Calculated properties

Compound; Space group; Case; Functional; Remark; ω_max(Γ) [cm⁻¹]
L12 CrPd₃; -; under +6.75% shear between [110] and [001]; DFT-HSE06; "not the ground state; without LO-TO splitting"; 237
Cr₂Tl; I4/mmm; -; GAM; without LO-TO splitting; 326